{"compound": "polar orthorhombic Hf0.75Zr0.25O2 (space group 29) with cation-site Ba at 3.12% and compensating O vacancies on 1.56% of the O sublattice", "system": "stress-free, one quasi-random Hf23Zr8BaO63 cell, uniform polarization reversal with oxygen crossing the cation planes, through Pbcm", "method": "r²SCAN+rVV10", "remark": "this method missed its lab check; real films switch at far lower fields", "intrinsic coercive field for forward switching, from the steepest slope of the energy path [MV/cm]": 17.9, "intrinsic E_c from the steepest slope of the path (backward) [MV/cm]": 17.0}
{"compound": "wurtzite ZnO with Cd on 25% of the cation sites", "system": "(0001) film at +1% biaxial strain, one quasi-random Zn36Cd12O48 cell, uniform polarization reversal through the layered hexagonal structure", "method": "PBEsol", "remark": "the same calculation in r2SCAN+rVV10 missed its lab check; real films switch at far lower fields", "intrinsic coercive field for forward switching, from the steepest slope of the energy path [MV/cm]": 21.7, "intrinsic E_c from the steepest slope of the path (backward) [MV/cm]": 21.9}
{"compound": "polar orthorhombic HfO2 (space group 29) with cation-site Y at 12.5% and compensating O vacancies on 3.12% of the O sublattice", "system": "(001) film at 0% biaxial strain, one quasi-random Hf28Y4O62 cell, uniform polarization reversal with the polar and spacer layers swapping roles", "method": "LDA", "remark": "the same calculation in r2SCAN+rVV10 missed its lab check; real films switch at far lower fields", "intrinsic coercive field for forward switching, from the steepest slope of the energy path [MV/cm]": 8.4, "intrinsic E_c from the steepest slope of the path (backward) [MV/cm]": 1.7}
{"compound": "polar orthorhombic (Pca21) HfO2 with Ce on 12.5% of the cation sites", "system": "(111) film at -2% biaxial strain, one quasi-random Hf28Ce4O64 cell, uniform polarization reversal with the polar and spacer layers swapping roles", "method": "LDA", "remark": "the same calculation in r2SCAN+rVV10 missed its lab check; real films switch at far lower fields", "intrinsic coercive field for forward switching, from the steepest slope of the energy path [MV/cm]": 9.8, "intrinsic E_c from the steepest slope of the path (backward) [MV/cm]": 7.5}
{"compound": "polar orthorhombic HfO2 (space group 29) with cation-site Sc at 6.25% and compensating O vacancies on 1.56% of the O sublattice", "system": "(001) film at +1% biaxial strain, one quasi-random Hf30Sc2O63 cell, uniform polarization reversal with oxygen crossing the cation planes, through Pbcm", "method": "LDA", "remark": "the same calculation in r2SCAN+rVV10 missed its lab check; real films switch at far lower fields", "intrinsic coercive field for forward switching, from the steepest slope of the energy path [MV/cm]": 18.5, "intrinsic E_c from the steepest slope of the path (backward) [MV/cm]": 18.4}
{"compound": "wurtzite ZnO with substitutional Na on 8.33% of cations, charge-compensated by O vacancies on 4.17% of the O sublattice", "system": "stress-free, one quasi-random Zn44Na4O46 cell, uniform polarization reversal through the layered hexagonal structure", "method": "PBEsol", "remark": "the same calculation in r2SCAN+rVV10 missed its lab check; real films switch at far lower fields", "intrinsic coercive field for forward switching, from the steepest slope of the energy path [MV/cm]": 18.1, "intrinsic E_c from the steepest slope of the path (backward) [MV/cm]": 18.2}
{"compound": "polar orthorhombic ZrO2 (space group 29) with cation-site Er at 6.25% and compensating O vacancies on 1.56% of the O sublattice", "system": "(001) film at -2% biaxial strain, one quasi-random Zr30Er2O63 cell, uniform polarization reversal with the polar and spacer layers swapping roles", "method": "PBEsol", "remark": "the same calculation in r2SCAN+rVV10 missed its lab check; real films switch at far lower fields", "intrinsic coercive field for forward switching, from the steepest slope of the energy path [MV/cm]": 7.9, "intrinsic E_c from the steepest slope of the path (backward) [MV/cm]": 6.0}
{"compound": "wurtzite polymorph of GaN with As substituting for 2.08 of every 100 anions", "system": "stress-free, Ga48N47As cell, uniform polarization reversal through the layered hexagonal structure", "method": "LDA", "remark": "the same calculation in r2SCAN+rVV10 missed its lab check; real films switch at far lower fields", "intrinsic coercive field for forward switching, from the steepest slope of the energy path [MV/cm]": 39.1, "intrinsic E_c from the steepest slope of the path (backward) [MV/cm]": 39.3}
{"compound": "polar orthorhombic (Pca21) HfO2 with Sn on 6.25% of the cation sites", "system": "(001) film at +2% biaxial strain, one quasi-random Hf30Sn2O64 cell, uniform polarization reversal with the polar and spacer layers swapping roles", "method": "r²SCAN+rVV10", "remark": "this method missed its lab check; the path passes a structure below both polar states; real films switch at far lower fields", "intrinsic coercive field for forward switching, from the steepest slope of the energy path [MV/cm]": 34.3, "intrinsic E_c from the steepest slope of the path (backward) [MV/cm]": 27.2}
{"compound": "HfO2 (polar orthorhombic, No. 29) doped with Mg and W on 3.12% and 3.12% of the cation sites respectively", "system": "stress-free, one quasi-random Hf30MgWO64 cell, uniform polarization reversal with the polar and spacer layers swapping roles", "method": "LDA", "remark": "the same calculation in r2SCAN+rVV10 missed its lab check; real films switch at far lower fields", "intrinsic coercive field for forward switching, from the steepest slope of the energy path [MV/cm]": 17.2, "intrinsic E_c from the steepest slope of the path (backward) [MV/cm]": 17.4}
{"compound": "HfO2 (polar orthorhombic, No. 29) doped with Y and Mo on 6.25% and 3.12% of the cation sites respectively", "system": "stress-free, one quasi-random Hf29Y2MoO64 cell, uniform polarization reversal with oxygen crossing the cation planes, through Pbcm", "method": "PBEsol", "remark": "the same calculation in r2SCAN+rVV10 missed its lab check; real films switch at far lower fields", "intrinsic coercive field for forward switching, from the steepest slope of the energy path [MV/cm]": 18.5, "intrinsic E_c from the steepest slope of the path (backward) [MV/cm]": 18.6}
{"compound": "wurtzite AlN with Ca on 8.33% of the cation sites and Ti on 8.33% of the cation sites", "system": "(0001) film at 0% biaxial strain, one quasi-random Al40Ca4Ti4N48 cell, uniform polarization reversal through the layered hexagonal structure", "method": "PBEsol", "remark": "the same calculation in r2SCAN+rVV10 missed its lab check; real films switch at far lower fields", "intrinsic coercive field for forward switching, from the steepest slope of the energy path [MV/cm]": 29.3, "intrinsic E_c from the steepest slope of the path (backward) [MV/cm]": 27.9}